Computed values

formula; symmetry; case; method; remark; electron band mass [m_0]; experiment
SrFe2P4O14; P-1; -1.5% biaxial strain in the (001) plane; DFT (PBEsol); "not the ground state; doubtful"; 6.53; -
monoclinic indium metaphosphate; Cc; (001)-plane biaxial strain: +1.6%, cell clamped out of plane; DFT (PBE); -; 0.62; -
orthorhombic ordered Hf0.25Ti0.25Zr0.5O2; Immm; -; DFT (PBE); doubtful; 1.33; -
rhombohedral Cs4BaBr6; R-3c; +1.2% uniaxial strain parallel to [11-20]; DFT (PBE); -; 0.39; -
monoclinic GeSi2N4; Pm; +1.5% [100] uniaxial strain, lateral dimensions fixed; GFN1-xTB (tight binding); doubtful; 1.25; -
LiPF6; R-3; +1% biaxial strain in the (0001) plane; mBJ; -; 1.62; -
tetragonal B2PN; P-4m2; biaxial ε∥ = -2.4%, (001) plane; r2SCAN meta-GGA; -; 0.28; -
Rh2O3; R-3c; -; DFT (PBEsol); -; 2.66; -
cubic ordered PbHf0.5Ti0.5O3; Fm-3m; biaxial ε∥ = -1%, (001) plane; mBJ; -; 1.09; -
orthorhombic HfSn3O8; C222; biaxial ε∥ = -1.5%, (001) plane; mBJ; -; 0.42; -
hexagonal ordered W0.75Mo0.25Se1.5Te0.5; P-6m2; -; r2SCAN meta-GGA; doubtful: the gap is so narrow that the bands may be inverted; 0.76; -
orthorhombic MgHf2O5; Cmcm; +2.25% uniaxial strain parallel to [001]; WC; doubtful; 0.46; -
MgZnGaAl3O8; R3m; -; DFT (PBEsol); -; 0.33; -
monoclinic TaNbO5; C2/m; -; r2SCAN meta-GGA; doubtful; 0.43; -
rhombohedral ordered Ge0.125Si0.875; R3m; biaxial ε∥ = +1.6%, (0001) plane; DFT (PBE); -; 0.28; -
SnSi5C6; R3; +0.8% biaxial strain in the (0001) plane; DFT (PBEsol); -; 0.39; -
orthorhombic tridymite (silica); C2221; biaxial ε∥ = -2%, (001) plane; DFT (PBE); -; 0.54; SiO2 (amorphous): electron mass 0.5 m_e (film, tunnelling effective mass, thermally grown thin oxide, Fowler-Nordheim tunnelling)
gamma-Li3AsO4; Pnma; +1.5% biaxial strain in the (001) plane, other dimensions held; DFT (PBE); doubtful: the differences between the cells may be largely numerical noise or rounding; 0.62; -
monoclinic RbK5Cl6; C2/m; -; DFT-LDA; -; 0.42; -
tetragonal Ba2S3; I41md; +3% uniaxial strain parallel to [001]; DFT (PBEsol); -; 0.61; -
hawleyite (cadmium sulfide); -; biaxial ε∥ = -0.75%, (110) plane; GLLB-SC; -; 0.17; unstrained CdS (wurtzite, P63mc): electron mass 0.21 m_e (300 K)
orthorhombic ordered Ge0.375Si0.625; Amm2; -; DFT (PBEsol); -; 0.33; -
CsO; Immm; on the lattice of RbO; optB86b-vdW; -; 0.53; -
cadmium telluride; -; -; r2SCAN meta-GGA; -; 0.09; electron mass 0.11 m_e (298 K)